{"compound": "ScAl5N6", "space_group": "C2/m", "system": "point defect P_N (site 2 of 2), site fraction 1/18", "method": "GGA-PBEsol", "energy of substitution [eV]": 5.36}
{"compound": "InGaTe2", "space_group": "P-6m2", "system": "point defect Cl_Te (next to 3 Ga), site fraction 1/16", "method": "vdW-DF-cx", "remark": "doubtful: it includes the strain energy of another functional's geometry", "energy of substitution [eV]": -0.12}
{"compound": "SnGeSi4", "space_group": "Cm", "system": "point defect P_Si (site 3 of 8), site fraction 1/24", "method": "PET-OMat-S (machine-learned potential)", "energy of substitution [eV]": -0.09}
{"compound": "SiO2", "space_group": "P1", "system": "point defect Ag_Si (site 4 of 4), site fraction 1/8", "method": "MACE-MPA-0 (machine-learned potential)", "energy of substitution [eV]": 11.24}
{"compound": "ZrWCS", "space_group": "P-6m2", "system": "point defect Br_S (next to 6 Zr), site fraction 1/8", "method": "GGA-PBE", "remark": "doubtful: it includes the strain energy of another functional's geometry", "energy of substitution [eV]": 2.24}
{"compound": "GaAlNP", "space_group": "P3m1", "system": "point defect Te_P (next to 1 Al and 3 Ga), -1% biaxial strain in the (0001) plane (indexed on the ordered cell), 1 in 8", "method": "DFT-LDA", "energy of substitution [eV]": 2.16}
{"compound": "Sn2GeSeTe2", "space_group": "P3m1", "system": "point defect Sb_Te (next to 3 Ge and 3 Sn), site fraction 1/8", "method": "GGA-PBE", "remark": "doubtful: it includes the strain energy of another functional's geometry", "energy of substitution [eV]": 0.68}
{"compound": "GaAl3PSb2As", "space_group": "Pm", "system": "point defect Te_Sb (next to 4 Al), site fraction 1/8", "method": "PET-OMat-S (machine-learned potential)", "energy of substitution [eV]": -0.21}
{"compound": "MnS", "space_group": "R-3m", "system": "point defect Cd_Mn, site fraction 1/14", "method": "GGA-PBE", "remark": "doubtful", "energy of substitution [eV]": 0.27}
{"compound": "TaRu", "space_group": "R-3m", "system": "point defect Sc_Ta, site fraction 1/16", "method": "GGA-PBEsol", "energy of substitution [eV]": -0.33}
{"compound": "NbMoAl6", "space_group": "P4/mmm", "system": "Si substituting for Al (next to 8 Al and 4 Mo), 1 in 24", "method": "GGA-PBEsol", "remark": "doubtful: it includes the strain energy of another functional's geometry", "energy of substitution [eV]": 0.19}
{"compound": "PdZnAl4", "space_group": "I222", "system": "point defect Mg_Zn, -1.2% (100) epitaxial strain, dopant fraction 1/4", "method": "AM05", "remark": "doubtful: it includes the strain energy of another functional's geometry", "energy of substitution [eV]": 0.91}